Calculations on the (100) surface of BaCdAsF in P4/nmm (6.6 Å film) with PBEsol yield an average distance from each atom to its closest neighbor of 2.593 Å, a distance between the top and bottom atomic planes of the slab of 4.805 Å and a minimum distance between any two atoms of 2.529 Å.
Calculations on WPd4 in I4/m, #87 with HISS+SOC yield a computed electronic band gap of 0.00 eV.
With PBEsol, we obtain for a neutral mercury-on-tellurium antisite defect (site 4 of 6) in Hg7SeTe6 in Cm, #8 (42-atom supercell, elemental reference states) (remark: doubtful) an E_form of 1.51 eV.
Calculations on the (010) face of Ca2Zn3Al in Cm, #8 (6.7-Å-thick slab) with HSE06 (remark: doubtful: it includes the strain energy of another functional's geometry) yield an E_surf of 0.97 J/m².
Calculations on iridium incorporated on the silicon sublattice in SrSiO3 in Pm-3m, #221 (12.5% Ir substitution) with r2SCAN yield a cell parameter a of 3.699 Å, a ⟨d_NN⟩ (dopant site, 6-fold coordination) of 1.983 Å and an atomic volume change ΔΩ/Ω_0 of 3.458 %.
Calculations on a slab model of the (001) surface of Fe4Co3 (~10 Å thick ({100} of the parent cubic lattice)) with HSE06 yield a work function φ of 3.69 eV.
Calculations on a slab model of the (10-10) surface of Y3NiIn5 (~13 Å thick, indexed on the ordered crystal's axes, outermost In replaced by Cd) with HSE06 yield a work function φ of 3.40 eV.
Calculations on the (100) face of NbW4Mo in C2/m, #12 (3.9-Å-thick slab) with HSE06 yield a computed electronic band gap of 0.00 eV.
Calculations on the (11-20) face of TaNbInC in P-6m2, #187 (7.9-Å-thick slab) with HISS (remark: doubtful: it includes the strain energy of another functional's geometry) yield an E_surf of 2.51 J/m².
Calculations on palladium incorporated on the cobalt sublattice in LaCoAl in Pbcm, #57 (substituted fraction x = 1/8) with r2SCAN yield a cell parameter a of 5.747 Å, a unit cell dimension b of 7.712 Å, a c lattice constant of 5.430 Å, a ⟨d_NN⟩ (dopant site, 11-fold coordination) of 2.949 Å and an atomic volume change ΔΩ/Ω_0 of 1.438 %.
Calculations on a neutral zinc-on-aluminum antisite defect (site 1 of 3) in Ba2MgZn3Al4 in P-4m2, #115 (30-atom supercell, elemental reference states) with SevenNet-l3i5 (machine-learned potential) yield an E_form of 0.13 eV.
Calculations on the (100) face of Ti2TaW2Mo4 in C2/m, #12 (12.7-Å-thick slab) with r2SCAN yield an E_surf of 3.19 J/m².